With r²SCAN, we obtain for Ba2Cu15Zn2 (space group #166) an ε′(633 nm) of -13 and an ε_2 at 633 nm of 11. With r²SCAN, we obtain for SrAlSn3 (space group I4mm) an ε′(633 nm) of 2.4 and an ε_2 at 633 nm of 25. With r²SCAN, we obtain for LaCo4Ge6 (space group #121) an ε′(633 nm) of 17 and an ε_2 at 633 nm of 26. Calculations on PdSnAs2 (space group #12) with r²SCAN yield an ε′(633 nm) of 0.27 and an ε_2 at 633 nm of 24. With r²SCAN, we obtain for MgIr2Ga2 (space group #127) an ε′(633 nm) of -0.14 and an ε_2 at 633 nm of 18. Calculations on LaNi2Ga3 (space group #191) with r²SCAN yield an ε′(633 nm) of -3.1 and an ε_2 at 633 nm of 15. Calculations on La3PdSn3Ge2 (space group #189) with r²SCAN yield an ε′(633 nm) of -2.2 and an ε_2 at 633 nm of 23. Calculations on Y2NbPd9 (space group #123) with r²SCAN yield an ε′(633 nm) of 4.1 and an ε_2 at 633 nm of 34. Calculations on BaLaAu10 (space group Pmmm) with r²SCAN yield an ε′(633 nm) of -6.8 and an ε_2 at 633 nm of 10. With r²SCAN+rVV10, we obtain for Ag3AuTe2 (space group #72) an ε′(633 nm) of 12 and an ε_2 at 633 nm of 15. With r²SCAN, we obtain for La8CoRu2 (space group #12) an ε′(633 nm) of -5.6 and an ε_2 at 633 nm of 21. With r²SCAN, we obtain for Ti6PdSe2 (space group #189) an ε′(633 nm) of -4.3 and an ε_2 at 633 nm of 25. With r²SCAN, we obtain for Ag2Au4Ga (space group Cmmm) an ε′(633 nm) of -9.9 and an ε_2 at 633 nm of 10. Calculations on BaSr2Pt9 (space group #166) with r²SCAN yield an ε′(633 nm) of -5.8 and an ε_2 at 633 nm of 25. Calculations on LaYPd4Sn2 (space group #187) with r²SCAN yield an ε′(633 nm) of -3.1 and an ε_2 at 633 nm of 5.2. With r²SCAN+rVV10, we obtain for CaPtBi2 (space group #129) an ε′(633 nm) of -14 and an ε_2 at 633 nm of 11. Calculations on Ac2RhSi3 (space group Fmmm) with r²SCAN yield an ε′(633 nm) of 11 and an ε_2 at 633 nm of 18. With r²SCAN, we obtain for YZr2Al2 (space group P4/mbm) an ε′(633 nm) of 1.8 and an ε_2 at 633 nm of 12. With r²SCAN, we obtain for BaPd4Au8 (space group #139) an ε′(633 nm) of -3.6 and an ε_2 at 633 nm of 14. With r²SCAN, we obtain for Y4BS3 (space group Cmmm) an ε′(633 nm) of 0.09 and an ε_2 at 633 nm of 7.5. With r²SCAN, we obtain for LaY2Ni3In3 (space group Amm2) an ε′(633 nm) of -0.37 and an ε_2 at 633 nm of 23. Calculations on Ca3Pt3Tl2Pb (space group #38) with r²SCAN yield an ε′(633 nm) of -6.9 and an ε_2 at 633 nm of 21. Calculations on La2PdPt3Ge4 (space group #115) with r²SCAN yield an ε′(633 nm) of -2.9 and an ε_2 at 633 nm of 12. With r²SCAN, we obtain for Y2Au2Al3 (space group #12) an ε′(633 nm) of -6.5 and an ε_2 at 633 nm of 20.